Simulation summary

| Compound | Space group | Case | Method | Result |
|---|---|---|---|---|
| CdZn2STe2 | P3m1 | (11-20) surface, 8.5 Å film | mBEEF | IP 5.90 eV |
| Ni₂PtCoFe₂ | P4mm, #99 | (110) face, 5.5 Å film | PBEsol | nearest-neighbor distance averaged over all atoms 2.437 Å; distance between the top and bottom atomic planes of the slab 3.844 Å; minimum atomic pair distance r_min 2.373 Å |
| MnCrNb₂ | P4/mmm, #123 | Cr_Nb[0], 32-atom cell, from the pure elements | MACE-MPA-0 (machine-learned potential) | defect formation energy 0.72 eV |
| L12 TiCo3 | Pm-3m | (311) surface, 5.3 Å film | PBEsol | magnetic moment 0.77 μB/atom |